Simulation summary

bare (111) facet of bixbyite-structured In2O3, reaction In(Me2amd)* + H(Me2amd)(g) → In(Me2amd)2* + H* (on O) (Me2amd = N,N'-dimethylacetamidinate) at a top In atom (originally bonded to 5 O), 1.78 nm² slab cell by HSE06-D3(BJ)//r2SCAN+rVV10 (remark: not checked against measurements; a state may be metastable) → reaction energy of the ligand's uptake -0.17 eV
gaseous Pt(PMe3)3 by PBE0-D3(BJ) → Pt-L bond length (L bound through P) 2.251 Å, partial charge on the central Pt from IAO population analysis -0.14 e, QTAIM charge on the central Pt -0.55 e
single gas-phase pair of neutral Te and Pb atoms, ΔE = E_pair − ΣE_atom, lowest electronic state identified by scalar-relativistic LDA (remark: not checked against measurements) → potential energy of interaction with the atoms 0.4 Å apart 9084.4 eV, potential energy of interaction with the atoms 0.45 Å apart 6384.2 eV, potential energy of interaction with the atoms 0.5 Å apart 4645.3 eV, potential energy of interaction with the atoms 0.6 Å apart 2615.5 eV, potential energy of interaction with the atoms 0.7 Å apart 1522.1 eV, potential energy of interaction with the atoms 0.8 Å apart 925.5 eV
monoclinic HfO2 (P21/c), interstitial C, net spin 1 μB at charge +1 and 0 μB at charge 0 by DD-r2SCAN → generalised configuration coordinate offset ΔQ between the +1 and 0 charge states 2.62 amu^½ Å, largest shift in atomic position between the relaxed +1 and 0 charge states 0.27 Å
reaction TaO(OH)(g) → TaO(g) + OH(g) by CCSD(T)//ωB97X-D3(BJ) (remark: not checked against measurements) → bond dissociation energy D_0 4.98 eV
low-density non-crystalline InGaZnO4 (mass density 5.24 g/cm³), Ga atom (bonded to 4 O; 3.85 Å from the defect) at an O vacancy (charge 0; the missing O was bonded to 2 Ga and 1 Zn; nearest metals Ga at 1.6 Å, Ga at 1.7 Å, Zn at 2.6 Å, Ga at 3.3 Å and Zn at 3.5 Å) by LAK on r2SCAN geometries (remark: such values missed their lab check; a learned potential made the glass) → ⁷¹Ga quadrupole coupling C_Q (eQV_zz/h) 13.9 MHz
Si(111) with a full monolayer of Cl, one bound to each top Si atom, surface Cl atom (bonded to Si; level with the surface's top heavy atom; one of 9 alike) by r2SCAN ΔSCF on r2SCAN+rVV10 geometries → vacuum-referenced Cl 2p3/2 core-level binding energy calibrated against one experimental peak 204.47 eV
amorphous 4:2:3 indium-gallium-zinc oxide, In atom (neighbours O at 2.12, 2.14, 2.19, 2.20, 2.23 and 2.25 Å; nearest metal Zn at 3.17 Å), melt-quench model no. 1, without defects by DFT (r2SCAN) (remark: not checked against measurements; a learned potential made the glass) → initial-state indium 1s core-electron binding energy minus its mean value in the film without defects -0.47 eV
bare, unpassivated (0001) surface of the α polymorph of Al2O3, surface Al atom (bonded to 5 O; 0.7 Å below the adsorbate-free surface's top heavy atom) beside reacted AlEt3 (split into C2H5Al (on O) and 2 × C2H5 (on Al)), coverage = 0.73/nm2 by r2SCAN ΔSCF on r2SCAN+rVV10 geometries (remark: its lab check passed, but had no case like this; other products may be lower) → Al 2p3/2 relative binding energy (substrate line set to zero) -0.02 eV, initial-state contribution to the substrate-referenced aluminum 2p3/2 binding-energy shift -0.18 eV, final-state contribution to the Al 2p3/2 core-level shift relative to the substrate peak 0.16 eV
tetragonal (P42/nmc) HfO2 with Al on 12.5% of the cation sites and compensating vacancies on 3.12% of the O sites, clamped to the polar phase's (111) plane at 0% biaxial strain, in its own lowest orientation, one quasi-random Hf28Al4O62 cell by DFT (r2SCAN) (remark: not checked against measurements; the tetragonal cell is distorted, and is tetragonal only on average) → short lattice constant of the pseudocubic cell 5.034 Å, median of the three pseudocubic lattice parameters 5.091 Å, pseudocubic long-axis length 5.195 Å
V_O near the a-Al2O3/a-In3GaZn2O8 interface, 5.2 Å deep in the a-Al2O3 layer measured from interface 1, bonded to 4 Al by DFT (r2SCAN) (remark: one site in one model; one charge is only metastable; a nearby site is lower; a lower state of another sort isn't counted; a lower structure may be missing; the same calculation in HSE06 missed its lab check) → (+2/+1) charge transition level above the VBM of amorphous In3GaZn2O8 2.94 eV, (+2/0) charge transition level above the VBM of amorphous In3GaZn2O8 2.64 eV
CH2CC* → CHCC* + H* step on the Si-terminated IrSi(011) slab (axes b < a < c) by r2SCAN+rVV10//rev-vdW-DF2 (remark: not checked against measurements) → reaction energy E_rxn, non-interacting separate adsorbates 0.31 eV
substitutional N at the O site in amorphous Ga2O3, defect of charge 0, nitrogen–gallium bonds 1.87, 1.87 and 1.91 Å long by DFT (r2SCAN) (remark: a learned potential made the glass) → net charge on that N (Bader partitioning) -1.18 e
isolated Ir adatom on strained Ru(0001) (in-plane εxx = εyy = −1.5%) by DFT-PBEsol (remark: the same calculation in r2SCAN+rVV10 missed its lab check on metal adatoms) → adatom adsorption energy E_ads (gas-phase atom as zero, negative if bound) -6.725 eV
silanol-terminated SiO2 (α-cristobalite, (101) face) with 4.9 single ≡Si–OH sites per nm², C atom (in CHNO; bonded to O and N, and to O of the surface) of reacted HNCO (turned into CH2NO2 (with OH from the slab, on Si)), coverage = 0.61/nm2 by PBEsol ΔSCF on r2SCAN+rVV10 geometries (remark: not checked against measurements; other products may be lower) → C 1s core-level shift with respect to the C atom bound to O and N in gaseous HNCO -0.35 eV
Hf0.5Zr0.5O2 (Pca2₁) doped with Ge at 6.25% of the cation sublattice, coherent with the (001) plane of the polar phase at -1% biaxial strain, in its own most stable orientation, one SQS supercell (Hf15Zr15Ge2O64) by HSE06 on r2SCAN+rVV10 geometries (remark: not checked against measurements) → HOMO energy relative to the polar Pca2_1 film, anion-aligned 0.00 eV, conduction-band-minimum shift from the polar Pca21 film's value, anion-aligned 0.00 eV
gas-phase reaction TePh2 → TePh + Ph by a collision-limit estimate on r2SCAN-D4//PBE0-D3(BJ) (remark: not checked against measurements) → upper bound on log10(k∞/s⁻¹) at 200 °C -7.8, upper bound on log10(k∞/s⁻¹) at 300 °C -3.1, upper bound on log10(k∞/s⁻¹) at 400 °C 0.2
Hf0.5Zr0.5O2:Ti (25 cat%) in the monoclinic P21/c phase, fully relaxed Hf12Zr12Ti8O64 supercell, one special quasi-random structure by r2SCAN+rVV10 → beta angle of the monoclinic unit cell 99.2 °, cell volume divided by the number of cation sites 33.37 Å^3
gas-phase dissociative electron attachment e⁻ + Ti(NMe2) → Ti + NMe2⁻ by r2SCAN-D4//ωB97X-D3(BJ) (remark: not checked against measurements; a ground state's spin is unsure) → thermochemical reaction threshold ΔE(0 K) 3.07 eV
gaseous C2Cl4, name: tetrachloroethylene by binary-encounter-Bethe (BEB) theory on Hartree-Fock orbitals with an ωB97M-V threshold (remark: not checked against measurements) → 70 eV total electron ionisation (EI) cross-section 15.0 Å², 100 eV total electron ionisation (EI) cross-section 14.6 Å², 200 eV total electron ionisation (EI) cross-section 11.5 Å², 500 eV total electron ionisation (EI) cross-section 6.64 Å², 1000 eV total electron ionisation (EI) cross-section 4.00 Å²
4H-SiC, interstitial Ru, most stable geometry for each charge state by DD-r2SCAN (remark: not checked against measurements) → relaxation volume (charge state -1, electron reservoir at the VBM) 18.3 Å^3, relaxation volume in charge state -1 with the Fermi level at the conduction band minimum 17.9 Å^3, gradient of formation energy against tensile biaxial strain, (001) plane, charge -1, p-type limit (EF at VBM) -478 meV/%, rate of change of the formation energy with uniaxial-stress tensile strain along [100], q = -1, Fermi energy at the valence band edge, lowest value over orientations -217 meV/%, maximum strain derivative of the defect formation energy over orientations, uniaxial tension along [100], charge state -1, Fermi level at the VBM -149 meV/%
non-crystalline In-Ga oxide of metal composition In:Ga = 3:1, In atom (bonded to 5 O and 1 H; to 5 O without the defect; 1.97 Å from the defect) at an O vacancy holding one H (charge +1; as H on metal; the missing O was bonded to 3 In and 1 Ga; nearest metals In at 2.0 Å, In at 2.2 Å, In at 2.3 Å, Ga at 2.9 Å and In at 3.7 Å) by DFT (r2SCAN) (remark: such values missed their lab check, which had only other elements; a learned potential made the glass) → QCC C_Q for In-115 200 MHz, η (EFG) 0.74
fragmentation of adsorbed SiI2CH3 into CH3 and SiI2 adspecies on Si-terminated t-MoSi2(112) by RPBE//rev-vdW-DF2 (remark: only an estimate, as no saddle converged) → activation energy from the adsorbed reactant 1.30 eV
gas-phase ion-pair formation e⁻ + MoCpCl(CO) → MoCl(CO)⁺ + Cp⁻ + e⁻ by B2GP-PLYP-D3(BJ)//ωB97X-D3(BJ) (remark: not checked against measurements) → thermochemical reaction threshold ΔE(0 K) 10.24 eV